## Heusler Rh2CuSn
DFT-PBEsol results
near-Fermi-level density of states (DOS, window half-width ≈ 0.2 eV): 0.392 states/eV per atom
average Fermi velocity: 5.169 10⁵ m/s

## IrPtAl2 [P4/mmm]
DFT-PBE results
near-Fermi-level density of states (DOS, window half-width ≈ 0.2 eV): 0.246 states/eV per atom
average Fermi velocity: 8.178 10⁵ m/s

## ThOs2Si2 [I4/mmm, tetragonal], +3% uniaxial strain along [001]
DFT-r2SCAN results
near-Fermi-level density of states (DOS, window half-width ≈ 0.2 eV): 0.525 states/eV per atom
strain energy: 10.35 meV per atom
σ (uniaxial, tension positive): 5.971 GPa

## MgCuPCl [Pmm2, orthorhombic], +0.75% uniaxial strain along [100]
DFT-PBE results
near-Fermi-level density of states (DOS, window half-width ≈ 0.2 eV): 0.263 states/eV per atom
average Fermi velocity: 4.648 10⁵ m/s
strain energy: 0.151 meV per atom
σ (uniaxial, tension positive): 0.374 GPa

## IrCoNiSi6 [I4mm, tetragonal]
BLYP results
near-Fermi-level density of states (DOS, window half-width ≈ 0.2 eV): 0.282 states/eV per atom

## HfZrC2 [R-3m, rhombohedral], +2% biaxial strain in the (0001) plane
DFT-PBEsol results
near-Fermi-level density of states (DOS, window half-width ≈ 0.2 eV): 0.149 states/eV per atom
strain energy: 15.49 meV per atom
average in-plane stress (tensile positive): 9.603 GPa

## Ag2PbSiO4 [P-3m1, trigonal], at 4 GPa
DFT-r2SCAN results
near-Fermi-level density of states (DOS, window half-width ≈ 0.2 eV): 0.140 states/eV per atom

## Hf4ZrN5 [R-3m], +1% uniaxial strain along [11-20]
DFT-PBEsol results
near-Fermi-level density of states (DOS, window half-width ≈ 0.2 eV): 0.329 states/eV per atom
strain energy: 1.124 meV per atom
σ (uniaxial, tension positive): 3.354 GPa

## body-centered cubic Mo
DFT-PBE results
near-Fermi-level density of states (DOS, window half-width ≈ 0.2 eV): 0.642 states/eV per atom
average Fermi velocity: 7.876 10⁵ m/s
VRH shear modulus G: 120.0 GPa
Young's modulus (Voigt–Reuss–Hill average): 311.9 GPa
C11: 462.8 GPa
C12: 156.6 GPa
observed: shear modulus 120 GPa (bcc), Young's modulus 331 GPa (298 K), C11 450 GPa (bcc), C12 179 GPa (single crystal)

## RuFeSi4 [P4/mmm, tetragonal]
DFT-PBE results
near-Fermi-level density of states (DOS, window half-width ≈ 0.2 eV): 0.620 states/eV per atom

## rock-salt AgF [Fm-3m]
BLYP results
remark: doubtful
near-Fermi-level density of states (DOS, window half-width ≈ 0.2 eV): 0.086 states/eV per atom

## PbHgSSe [P4/mmm, tetragonal]
DFT (LDA) results
near-Fermi-level density of states (DOS, window half-width ≈ 0.2 eV): 0.317 states/eV per atom
average Fermi velocity: 5.759 10⁵ m/s

## WC [Fm-3m]
DFT-PBEsol results
near-Fermi-level density of states (DOS, window half-width ≈ 0.2 eV): 0.522 states/eV per atom
VRH shear modulus G: 178.8 GPa
Young's modulus (Voigt–Reuss–Hill average): 465.6 GPa
C11: 811.1 GPa
C12: 182.4 GPa
C44: 120.2 GPa
observed: WC (hexagonal, P-6m2): shear modulus 282 GPa; WC (simple hexagonal, P-6m2): Young's modulus 696 GPa

## fluorite-type Al2Cu
PBE+D3 results
near-Fermi-level density of states (DOS, window half-width ≈ 0.2 eV): 0.280 states/eV per atom
average Fermi velocity: 11.50 10⁵ m/s

## Ba2TiNbO6 [P4/mmm]
DFT (LDA) results
near-Fermi-level density of states (DOS, window half-width ≈ 0.2 eV): 0.205 states/eV per atom

## β1-Cu3Al
DFT-PBEsol results
near-Fermi-level density of states (DOS, window half-width ≈ 0.2 eV): 0.268 states/eV per atom
average Fermi velocity: 11.73 10⁵ m/s

## Co3Pt2Ni3 [P-4m2, tetragonal], -1.6% biaxial strain in the (001) plane
rSCAN results
near-Fermi-level density of states (DOS, window half-width ≈ 0.2 eV): 0.795 states/eV per atom
spin polarization ratio near the Fermi energy: -61.18 %
largest on-site spin moment: 2.079 μB

## Sn2GeSi7 [R3m, rhombohedral]
rev-vdW-DF2 results
near-Fermi-level density of states (DOS, window half-width ≈ 0.2 eV): 0.058 states/eV per atom

## Co2RuSi6 [P-3m1, trigonal]
MS2 results
near-Fermi-level density of states (DOS, window half-width ≈ 0.2 eV): 0.337 states/eV per atom

## GaNi2Al [Fm-3m]
vdW-DF-cx results
near-Fermi-level density of states (DOS, window half-width ≈ 0.2 eV): 0.417 states/eV per atom
average Fermi velocity: 7.301 10⁵ m/s
VRH shear modulus G: 60.08 GPa
Young's modulus (Voigt–Reuss–Hill average): 161.3 GPa
C11: 200.5 GPa
C12: 155.2 GPa

## Zr2Nb2CrC5 [R-3m]
DFT-r2SCAN results
remark: doubtful
near-Fermi-level density of states (DOS, window half-width ≈ 0.2 eV): 0.593 states/eV per atom

## VSe2 [Imma, orthorhombic]
DFT-PBEsol results
near-Fermi-level density of states (DOS, window half-width ≈ 0.2 eV): 0.390 states/eV per atom
spin polarization ratio near the Fermi energy: 93.65 %
largest on-site spin moment: 1.035 μB

## CdSnS2 [P4mm, tetragonal]
DFT (LDA) results
remark: doubtful
near-Fermi-level density of states (DOS, window half-width ≈ 0.2 eV): 0.152 states/eV per atom
average Fermi velocity: 3.852 10⁵ m/s

## TiNbRu4Al2 [P4/mmm], +1% biaxial strain in the (001) plane
DFT-PBEsol results
near-Fermi-level density of states (DOS, window half-width ≈ 0.2 eV): 0.630 states/eV per atom
strain energy: 3.320 meV per atom
average in-plane stress (tensile positive): 4.086 GPa